Calculated properties

* Au2Zn2Al, (010) surface slab, approximately 14 Å thick, indexed in the ordered unit cell, with Ni on the outermost Au sites: HSE06 (remark: doubtful: the cells may differ in a second way, such as a distortion that only some of them made, so their differences needn't come from the stated change) workfunction 4.42 eV
* K2IrCl2Br4(001) surface (C2/m), 5.8 Å slab: vdW-DF-cx workfunction 5.84 eV